Calculated properties

Compound & Case & Functional & Remark & Result \\
\hline
amorphous InGaZnO₄ & Zn atom (bonded to 4 O; 3.67 Å from the defect) at interstitial H (charge -1; as H on metal; nearest metals Zn at 1.7 Å, Ga at 1.7 Å, Zn at 2.7 Å, Ga at 3.2 Å and Ga at 3.2 Å) & LAK on r2SCAN geometries & such values missed their lab check; a learned potential made the glass; usually not the lowest form at this charge & nuclear quadrupole coupling constant C_Q of ⁶⁷Zn 35.6 MHz \\
amorphous multicomponent oxide with In, Ga and Zn cations in a mole ratio of 1:1:4 & Zn atom (bonded to 4 O; 3.93 Å from the defect) at interstitial H (charge -1; as H on metal; nearest metals Ga at 1.6 Å, Zn at 2.6 Å, Zn at 2.9 Å, Zn at 3.0 Å and Zn at 3.0 Å) & LAK on r2SCAN geometries & such values missed their lab check; a learned potential made the glass; usually not the lowest form at this charge & nuclear quadrupole coupling constant C_Q of ⁶⁷Zn 20.4 MHz \\
amorphous multicomponent oxide with In, Ga and Zn cations in a mole ratio of 1:3:6 & Zn atom (bonded to 4 O; 3.77 Å from the defect) at an O vacancy holding two H (charge 0; as two H on metals; the missing O was bonded to 1 Ga and 3 Zn; nearest metals Ga at 1.9 Å, Zn at 2.0 Å, Zn at 2.0 Å, Zn at 2.3 Å and Ga at 3.4 Å) & r²SCAN & such values missed their lab check; a learned potential made the glass & nuclear quadrupole coupling constant C_Q of ⁶⁷Zn 10.1 MHz; asymmetry parameter η of the electric field gradient tensor 0.61 \\
non-crystalline Ga-Zn oxide of metal composition Ga:Zn = 1:1 & Zn atom (neighbours O at 1.88, 1.89 and 1.96 Å; nearest metal Ga at 2.89 Å; 3.06 Å from the defect) at an O vacancy (charge +2; the missing O was bonded to 2 Ga and 2 Zn; nearest metals Ga at 2.5 Å, Zn at 2.6 Å, Zn at 3.0 Å, Ga at 3.1 Å and Zn at 3.1 Å) & LAK on r2SCAN geometries & such values missed their lab check; a learned potential made the glass & nuclear quadrupole coupling constant C_Q of ⁶⁷Zn 49.7 MHz; asymmetry parameter η of the electric field gradient tensor 0.47 \\
non-crystalline In-Zn oxide of metal composition In:Zn = 1:3 & Zn atom (bonded to 4 O; 3.95 Å from the defect) at an O vacancy (charge +2; the missing O was bonded to 2 In and 2 Zn; nearest metals In at 2.2 Å, Zn at 2.5 Å, Zn at 2.5 Å, In at 2.7 Å and In at 3.2 Å) & HSE06 on r2SCAN geometries & such values missed their lab check; a learned potential made the glass; the sign means little, as η is near 1 & nuclear quadrupole coupling constant C_Q of ⁶⁷Zn 8.8 MHz \\
amorphous In-Zn oxide (In:Zn = 1:1) & Zn atom (bonded to 4 O; 2.52 Å from the defect) at interstitial H (charge -1; as a hydroxyl; nearest metals Zn at 2.5 Å, In at 2.6 Å, In at 2.7 Å, Zn at 2.8 Å and In at 2.8 Å) & r²SCAN & such values missed their lab check; a learned potential made the glass; it may ionize in a larger cell; metals trap two of the electrons, and in HSE06 such forms are almost never as stable as charge +1; includes a lasting rearrangement of the glass & nuclear quadrupole coupling constant C_Q of ⁶⁷Zn -22.2 MHz; asymmetry parameter η of the electric field gradient tensor 0.65 \\
amorphous multicomponent oxide with In, Ga and Zn cations in a mole ratio of 4:2:3 & Zn atom (bonded to 4 O; to 5 O without the defect; 2.10 Å from the defect) at an O vacancy holding two H (charge +2; as one H on metal and a hydroxyl; the missing O was bonded to 3 In and 1 Zn; nearest metals In at 2.0 Å, Zn at 2.1 Å, In at 2.3 Å, In at 2.7 Å and Ga at 3.1 Å) & r²SCAN & such values missed their lab check; a learned potential made the glass & nuclear quadrupole coupling constant C_Q of ⁶⁷Zn -28.4 MHz; asymmetry parameter η of the electric field gradient tensor 0.36 \\
amorphous multicomponent oxide with In, Ga and Zn cations in a mole ratio of 1:3:2 & Zn atom (bonded to 5 O; to 4 O without the defect; 2.65 Å from the defect) at interstitial H (charge -1; as a hydroxyl; nearest metals Ga at 2.4 Å, Ga at 2.5 Å, Zn at 2.6 Å, Zn at 2.7 Å and In at 2.8 Å) & HSE06 on r2SCAN geometries & such values missed their lab check; a learned potential made the glass; metals trap two of the electrons, and in HSE06 such forms are almost never as stable as charge +1 & nuclear quadrupole coupling constant C_Q of ⁶⁷Zn 17.6 MHz \\